Bi2S2Se (P-3m1); PBE+D3(BJ) (remark: without LO-TO splitting); highest zone-center phonon frequency 215 cm-1
YInP2 (P4/mmm); SevenNet-l3i5 (machine-learned potential) (remark: without LO-TO splitting); highest zone-center phonon frequency 271 cm-1